{"compound": "the gas-phase reaction CH3F → CHF + H2", "method": "RPBE//ωB97M-V", "remark": "the same calculation in ωB97M-V missed its lab check on main-group barriers", "single-step activation enthalpy at 298 K [kJ mol⁻¹]": 375.6}
{"compound": "the gas-phase abstraction SiHCl3 + CH3 → SiHCl2 + CH3Cl", "method": "CCSD(T)//ωB97X-D3(BJ)", "remark": "the same calculation in ωB97M-V missed its lab check on activation energies", "activation enthalpy ΔH‡ at 298 K for the doublet pathway from isolated reactants [kJ mol⁻¹]": 143.6}